Crystal  Case  Functional  Remark  Areal density of contacts between oxygen in the film and cobalt in the electrode [per nm²]  Minimum distance between O in the film and Co in the electrode [Å]  ⟨d⟩ of O(film)–Co(electrode) contacts [Å]  Areal density of contacts between zirconium in the film and cobalt in the electrode [per nm²]  Minimum distance between Zr in the film and Co in the electrode [Å]  ⟨d⟩ of Zr(film)–Co(electrode) contacts [Å]
Pca2_1 ZrO$_2$(001) ferroelectric capacitor with Co-terminated CoSi$_2$(001) electrodes under short-circuit boundary conditions  8 cation planes thick, fluorite-type CoSi2 strained to fit the film, abrupt single-domain model, polarization counted from cubic fluorite, at the interface that the polarization points toward  r²SCAN+rVV10  not checked against measurements; the film reconstructed here  7.5  1.89  1.90  30.0  2.90  3.13